Simulation summary

In the lab, Na2S3 (phase not stated) shows a formation enthalpy of -103.4 kcal/mol (298 K). r²SCAN predicts that Na2S3 (Fdd2) has a heat of formation of -0.81 eV per atom. HSE06 gives CoSc3N (Pm-3m) a theoretical energy gap of 0.00 eV. r²SCAN gives BaZn2Sn3 (P6/mmm) a Drude plasma energy ħω_p averaged over directions of 6.723 eV, a bare in-plane plasma frequency ωp,ab of 6.651 eV, an intraband plasma frequency ωp (E ∥ c) of 6.864 eV, a directionally averaged resistivity–mean free path product of 12.05 10⁻¹⁶ Ω m², an in-plane ρλ product of 12.45 10⁻¹⁶ Ω m² and a ρλ along the c-axis of 11.33 10⁻¹⁶ Ω m². r²SCAN+rVV10 predicts that TiNiIrSn (I-4m2) (remark: doubtful: the average over energy may be far from the value at the Fermi level itself, and can even change the other way) has an electronic density of states near the Fermi level (within about 0.2 eV) of 0.161 states/eV per atom, a mean carrier speed at the Fermi energy of 2.736 10⁵ m/s and a spin polarization P close to the Fermi level of -9.88 %. GLLB-SC predicts that Ca2PBr (R-3m) has a directionally averaged hole effective mass (harmonic mean) of 0.827 mₑ. PBEsol gives BaGaN (P4/nmm) a heat of formation of -0.53 eV per atom. vdW-DF3-opt1 gives SrSn2Bi (P4/mmm) a heat of formation of -0.49 eV per atom. r²SCAN gives Rb3TlSi2Se6 (P1) a frequency of the highest optical mode at Γ in the computed cell of 467.6 cm^-1 and a ΔH_mix relative to Tl2SiSe3 (P-1) and Rb2SiSe3 (P-1) of -5.173 meV per atom. r²SCAN gives HfV2S4Se2 (P-3m1) (on the lattice of HfZr2S4Se2) an electronic density of states near the Fermi level (within about 0.2 eV) of 0.468 states/eV per atom, a spin polarization P close to the Fermi level of 77.59 % and a maximum local spin moment of 1.541 μB. HSE06 gives K2CaTa2O7 (I4/mmm) a theoretical energy gap of 3.53 eV. PET-MAD-S 1.6 (machine-learned potential) predicts that RaAuSeF (P4/nmm) ((110) plane strained biaxially by -1.5%, remaining dimensions unchanged) (remark: without LO-TO splitting) has a highest-frequency Γ mode without LO–TO splitting of 232 cm^-1. r²SCAN predicts that MgCd2SeSTe (Cm) (+2% equibiaxial strain in (001)) has an E_strained − E_unstrained of 3.974 meV per atom and a mean in-plane stress σ∥ (positive = tensile) of 1.101 GPa. LC-ωPBE gives Sr4In6O12Te (I-43m) a theoretical energy gap of 7.23 eV. LAK gives CaOsRuO6 (P312) (same cell size and shape as SrOsRuO6) a maximum local spin moment of 0.000 μB. PBEsol gives LaIr2P2 (I4/mmm) (under an applied pressure of 6 GPa) an electronic density of states near the Fermi level (within about 0.2 eV) of 0.547 states/eV per atom. MS1 predicts that Nb2V3Fe (R-3m) (-1.5% equibiaxial strain in (0001)) has a mean atomic volume of 14.3 Å^3/atom. r²SCAN predicts that Rh2PtIn (P4/mmm) (remark: without LO-TO splitting) has a highest-frequency Γ mode without LO–TO splitting of 218 cm^-1. PBEsol gives Ba2NiZnAs2 (P-6m2) a C33 of 80.90 GPa, a C44 of 31.41 GPa, a Drude plasma energy ħω_p averaged over directions of 2.670 eV, a bare in-plane plasma frequency ωp,ab of 3.097 eV, a directionally averaged resistivity–mean free path product of 23.89 10⁻¹⁶ Ω m² and an in-plane ρλ product of 19.17 10⁻¹⁶ Ω m². r²SCAN gives Fr4AgAu3S4 (C2/m) (remark: doubtful: two programs disagree under PBEsol) a unit cell dimension c of 8.859 angstrom. r²SCAN gives BiScS3 (P21/m) a theoretical energy gap of 1.83 eV. r²SCAN gives WTiGe2 (P-6m2) a theoretical energy gap of 0.00 eV. HSE06 gives CdZn4Te5 (I-4m2) a theoretical lowest direct band-gap energy E_dir of 2.023 eV. PBEsol gives D03 Mg3Y (Fm-3m) a mean atomic volume of 23.9 Å^3/atom. PBEsol gives LaYMn2Rh2P4 (C222) a K0 of 144 GPa.